Simulation summary

Crystal & Space group & System & Functional & Remark & Result \\
\hline
hexagonal Ca$_{3}$SeTe$_{2}$ & P$\bar{6}$m2, #187 & - & rev-vdW-DF2 & - & direction-averaged hole mass m$_{h}$ (harmonic mean) 0.410 m₀; polycrystalline shear modulus in the Voigt-Reuss-Hill approximation 26.03 GPa; Young's modulus (Voigt–Reuss–Hill average) 64.94 GPa; c$_{11}$ 75.21 GPa; c$_{12}$ 26.22 GPa \\
Pb2ZrHfO6 & R3m & -0.8% uniaxial strain along [0001] & GLLB-SC & - & direction-averaged hole mass m$_{h}$ (harmonic mean) 0.922 m₀ \\
trigonal Pd$_{3}$P$_{2}$S$_{8}$ & P$\bar{3}$m1, #164 & (0001) biaxial strain, ε = -0.5% & rev-vdW-DF2 & - & direction-averaged hole mass m$_{h}$ (harmonic mean) 1.169 m₀ \\
rhombohedral PbCdS$_{2}$ & R$\bar{3}$m, #166 & - & DFT-LDA & - & direction-averaged hole mass m$_{h}$ (harmonic mean) 0.479 m₀ \\
SiO2 & C2/c & +0.8% biaxial strain in the (010) plane & DFT (PBEsol) & doubtful & direction-averaged hole mass m$_{h}$ (harmonic mean) 2.466 m₀ \\
Al4B3P7 & Cm & -0.5% biaxial strain in the (001) plane & DFT (PBE) & doubtful & direction-averaged hole mass m$_{h}$ (harmonic mean) 0.355 m₀ \\
rhombohedral CuSbC$_{2}$O$_{6}$ & R$\bar{3}$, #148 & - & PBE+U+D3 & - & direction-averaged hole mass m$_{h}$ (harmonic mean) 2.282 m₀ \\
SnGe3Br8 & P-6m2 & - & rev-vdW-DF2 & - & direction-averaged hole mass m$_{h}$ (harmonic mean) 1.709 m₀ \\